Calculated properties

binary-encounter-Bethe (BEB) theory on G0W0 levels//ωB97X-D3(BJ) gives gaseous InH2(hmds) (name: (bis(trimethylsilyl)amido)dihydridoindium) (remark: not checked against measurements) a 10 eV total electron ionisation (EI) cross-section of 0.236 Å², a 12 eV total electron ionisation (EI) cross-section of 1.41 Å², a 15 eV total electron ionisation (EI) cross-section of 5.04 Å², a 20 eV total electron ionisation (EI) cross-section of 13.1 Å², a 30 eV total electron ionisation (EI) cross-section of 24.0 Å² and a 50 eV total electron ionisation (EI) cross-section of 32.3 Å².

r²SCAN+rVV10//rev-vdW-DF2 predicts that IrH(PF3)4* dissociation into IrH(PF3)3* and PF3* on Ir(111) with 5.6 preadsorbed CO per nm² (1.61 nm² surface supercell) (remark: the same calculation in rev-vdW-DF2 missed its lab check on clean surfaces' barriers; no saddle was found on the path) has an E_max(proposed path) − E(separately adsorbed products) of 3.87 eV and an E_max(proposed path) − E(gas-phase reactant) of -0.41 eV.